Computed values

Compound; Symmetry; System; Functional; Remark; Result; observed
orthorhombic AsBi₃Se₂Te₄; No. 44; -; r²SCAN; -; "density 7.469 g cm⁻³; average nearest-neighbor distance ⟨dNN⟩ 2.986 angstrom; a-axis length 4.223 angstrom; unit-cell parameter b 6.228 angstrom; lattice parameter c 23.16 angstrom; average As-site bond length (6 nearest neighbors) 3.029 angstrom"; -
pyrochlore Lu₂Os₂O₇; -; -; r²SCAN; -; "density 10.78 g cm⁻³; average nearest-neighbor distance ⟨dNN⟩ 2.066 angstrom; a-axis length 10.13 angstrom; average Os-site bond length (6 nearest neighbors) 2.019 angstrom"; -
orthorhombic Zn₂OCl₂; No. 70; -; GGA-PBEsol; -; "density 4.343 g cm⁻³; average nearest-neighbor distance ⟨dNN⟩ 2.163 angstrom; a-axis length 6.379 angstrom; lattice parameter c 10.55 angstrom; average Zn-site bond length (2 nearest neighbors) 1.976 angstrom"; -
cubic VRu₃; No. 221; -; r²SCAN; -; "density 10.88 g cm⁻³; average nearest-neighbor distance ⟨dNN⟩ 2.673 angstrom; a-axis length 3.780 angstrom; average Ru-site bond length (12 nearest neighbors) 2.673 angstrom"; -
Cr13Sn3; Pm-3m; -; GGA-PBEsol; doubtful; "density 8.135 g cm⁻³; average nearest-neighbor distance ⟨dNN⟩ 2.496 angstrom; a-axis length 5.950 angstrom; mean distance between the Cr site and its first-shell neighbors 2.707 angstrom"; -
tetragonal Bi₂VAlO₆; No. 123; -; r²SCAN; -; "density 8.769 g cm⁻³; average nearest-neighbor distance ⟨dNN⟩ 2.044 angstrom; a-axis length 5.454 angstrom; lattice parameter c 3.768 angstrom; average V-site bond length (6 nearest neighbors) 1.946 angstrom"; -
ReO3; P6/mmm; -; r²SCAN; -; "density 9.471 g cm⁻³; average nearest-neighbor distance ⟨dNN⟩ 1.961 angstrom; a-axis length 3.569 angstrom; lattice parameter c 3.722 angstrom; average Re-site bond length (8 nearest neighbors) 2.011 angstrom"; ReO3 (Pm-3m): density 7.43 g/cm³
cubic ErMg₂La; No. 225; -; GGA-PBEsol; doubtful: the run may have ended in a false, metastable or unconverged electronic or spin state; "density 5.122 g cm⁻³; average nearest-neighbor distance ⟨dNN⟩ 3.343 angstrom; a-axis length 7.720 angstrom; average Er-site bond length (8 nearest neighbors) 3.343 angstrom"; -
orthorhombic CaLaGaSn; No. 38; -; r²SCAN; -; "density 5.182 g cm⁻³; average nearest-neighbor distance ⟨dNN⟩ 3.014 angstrom; a-axis length 4.357 angstrom; unit-cell parameter b 4.734 angstrom; lattice parameter c 11.42 angstrom; average Sn-site bond length (2 nearest neighbors) 2.798 angstrom"; -
orthorhombic Ca₂PtCuAl₄; No. 38; -; GGA-PBEsol; -; "density 4.889 g cm⁻³; average nearest-neighbor distance ⟨dNN⟩ 2.611 angstrom; a-axis length 7.068 angstrom; unit-cell parameter b 4.145 angstrom; lattice parameter c 10.36 angstrom; mean distance between the Ca site and its first-shell neighbors 3.360 angstrom"; -
TiFe6Ge4Si2; P6/mmm; -; GGA-PBEsol; doubtful; "density 7.467 g cm⁻³; average nearest-neighbor distance ⟨dNN⟩ 2.427 angstrom; a-axis length 4.894 angstrom; lattice parameter c 7.823 angstrom; average Ti-site bond length (20 nearest neighbors) 2.966 angstrom"; -
cubic Ag₃P; No. 221; -; HSE; -; "density 5.282 g cm⁻³; average nearest-neighbor distance ⟨dNN⟩ 2.406 angstrom; a-axis length 4.813 angstrom; average Ag-site bond length (2 nearest neighbors) 2.406 angstrom"; -
tetragonal MnPt₇; No. 139; uniaxial [001] strain of +0.75%; GGA-PBEsol; -; "density 19.87 g cm⁻³; average strain perpendicular to the loading direction -0.280 %"; -
Sc4TaTiCo6; I4/mmm; -; r²SCAN; doubtful; "density 7.038 g cm⁻³; average nearest-neighbor distance ⟨dNN⟩ 2.642 angstrom; a-axis length 4.369 angstrom; lattice parameter c 18.84 angstrom; average Ti-site bond length (8 nearest neighbors) 2.593 angstrom"; -
In4P2BiSb; Pm; Pm order with 83% unlike pairs; r²SCAN; -; "density 5.710 g cm⁻³; average nearest-neighbor distance ⟨dNN⟩ 2.671 angstrom; a-axis length 7.715 angstrom; unit-cell parameter b 8.871 angstrom; lattice parameter c 10.86 angstrom; conventional-cell β 90.57 °"; -
triclinic C₂₂H₃₂O₄; No. 2; -; r2SCAN+D3(BJ); -; "density 1.295 g cm⁻³; average nearest-neighbor distance ⟨dNN⟩ 1.151 angstrom; a-axis length 6.085 angstrom; unit-cell parameter b 6.185 angstrom; lattice parameter c 13.48 angstrom; average O-site bond length (2 nearest neighbors) 1.390 angstrom"; -
monoclinic La₄AgAuSn₄; No. 8; -; GGA-PBEsol; -; "density 8.127 g cm⁻³; average nearest-neighbor distance ⟨dNN⟩ 2.976 angstrom; a-axis length 11.50 angstrom; unit-cell parameter b 4.718 angstrom; lattice parameter c 11.32 angstrom; conventional-cell β 117.3 °"; -
trigonal CdZrN₂; No. 156; -; r²SCAN; -; "density 6.921 g cm⁻³; average nearest-neighbor distance ⟨dNN⟩ 2.192 angstrom; a-axis length 3.347 angstrom; lattice parameter c 5.731 angstrom; average Cd-site bond length (4 nearest neighbors) 2.299 angstrom"; -
cubic MoMnAs; No. 215; uniaxial [110] strain of -0.75%; r²SCAN; -; "density 8.173 g cm⁻³; average nearest-neighbor distance ⟨dNN⟩ 2.430 angstrom; shortest Mn nearest-neighbour distance 2.370 angstrom; distance from Mn to its farthest first-shell neighbor 2.544 angstrom; average strain perpendicular to the loading direction 0.249 %"; -
Mn4Pt5; I4/mmm; -; GGA-PBEsol; -; "density 15.40 g cm⁻³; average nearest-neighbor distance ⟨dNN⟩ 2.687 angstrom; a-axis length 8.288 angstrom; lattice parameter c 3.752 angstrom; average Mn-site bond length (12 nearest neighbors) 2.719 angstrom"; -
trigonal Li₃AcSb₂; No. 164; -; GGA-PBEsol; -; "density 5.736 g cm⁻³; average nearest-neighbor distance ⟨dNN⟩ 2.896 angstrom; a-axis length 4.657 angstrom; lattice parameter c 7.574 angstrom; average Sb-site bond length (4 nearest neighbors) 2.796 angstrom"; -
orthorhombic GaAlO₃; No. 36; -; r2SCAN+D3(BJ); -; "density 4.915 g cm⁻³; average nearest-neighbor distance ⟨dNN⟩ 1.831 angstrom; a-axis length 2.978 angstrom; unit-cell parameter b 13.80 angstrom; lattice parameter c 4.757 angstrom; mean distance between the O site and its first-shell neighbors 1.907 angstrom"; -
orthorhombic Ta₃Ru₃AgAl; No. 25; -; r²SCAN; -; "density 12.97 g cm⁻³; average nearest-neighbor distance ⟨dNN⟩ 2.514 angstrom; a-axis length 5.055 angstrom; unit-cell parameter b 5.058 angstrom; lattice parameter c 4.911 angstrom; mean distance between the Ta site and its first-shell neighbors 2.831 angstrom"; -
hexagonal ZrNiSi; No. 186; -; r²SCAN; -; "density 6.476 g cm⁻³; average nearest-neighbor distance ⟨dNN⟩ 2.457 angstrom; a-axis length 4.016 angstrom; lattice parameter c 6.537 angstrom; average Ni-site bond length (7 nearest neighbors) 2.522 angstrom"; -